Computed values

RPBE//rev-vdW-DF2 gives AlI on Mo(111) (remark: the same calculation in rev-vdW-DF2 missed its lab check on binding energies) a Gibbs adsorption energy within the harmonic approximation at 200 °C and 10 Pa of -2.05 eV, a Gibbs adsorption energy within the harmonic approximation at 300 °C and 10 Pa of -1.80 eV and a Gibbs adsorption energy within the harmonic approximation at 400 °C and 10 Pa of -1.55 eV.